{"formula": "tetragonal PdZr2H2", "sg": "I4/mmm", "xc": "HSE", "calculated E_gap [eV]": 0.00}
{"formula": "tetragonal CoHfGe", "sg": "P4/nmm", "xc": "r²SCAN", "DOS near EF (about ±0.2 eV) [states/eV per atom]": 0.718}
{"formula": "tetragonal SnAg2Mg", "sg": "P4/mmm", "xc": "BEEF-vdW", "frequency of the lowest Γ-point optical mode (negative values denote imaginary frequencies) [cm^-1]": 68.05}
{"formula": "rhombohedral Al3In2P4Sb", "sg": "R3m", "xc": "GFN1-xTB (tight binding)", "mean atomic volume [Å^3/atom]": 23.7}
{"formula": "YLu3Ni4Sb4", "sg": "P-43m", "xc": "PET-OMat-S (machine-learned potential)", "mean atomic volume [Å^3/atom]": 20.6}
{"formula": "HfSSe", "sg": "P3m1", "case": "-0.8% biaxial strain in the (0001) plane", "xc": "r2SCAN+D3(BJ)", "strain-induced change in total energy [meV/atom]": 1.574, "mean biaxial stress (tension positive) [GPa]": -1.342}
{"formula": "tetragonal InMn2AgTe4", "sg": "I-42m", "case": "+0.75% biaxial strain in the (001) plane", "xc": "GGA-PBEsol", "remark": "without LO-TO splitting", "ω_max(Γ) [cm^-1]": 201}
{"formula": "tetragonal AlSnMn", "sg": "P42/mmc", "xc": "AM05", "DOS near EF (about ±0.2 eV) [states/eV per atom]": 0.701, "near-EF spin polarization [%]": 0.05, "maximum local spin moment [Bohr magnetons]": 1.511}